DFT results

At the r2SCAN meta-GGA level, AuCa2As (space group #225) shows an effective mass of electrons of 0.17 m0.